formula  case  method  remark  maximum deposition temperature within the ALD window, scanned from 50 to 400 °C [°C]
thermal ALD of Ru on Ru(10-11) from Ru(C2H5)Cp(CO)2, then O2, then H2  doses: 10 Pa for 2 s then 100 Pa for 10 s then 100 Pa for 10 s, with 5 s purges  a mean-field microkinetic model on optB88-vdW//rev-vdW-DF2 (worse than guessing on published processes)  this model missed its lab check; the model has no sink for the precursor's carbon, so any that stays limits growth; no sign that the precursor is stable; saturation is unsure, as dense layers rebuild the surface  400
thermal Ir ALD (precursor: Ir(C2H4)2(acac), reactant: O2, substrate: Ir(100))  doses: 10 Pa for 2 s then 100 Pa for 10 s, with 5 s purges, acac: acetylacetonate  a mean-field microkinetic model on r²SCAN+rVV10//rev-vdW-DF2 (worse than guessing on published processes)  this model missed its lab check; the precursor already loosens a ligand as it lands; the model has no sink for the precursor's carbon, so any that stays limits growth; no sign that the precursor is stable  400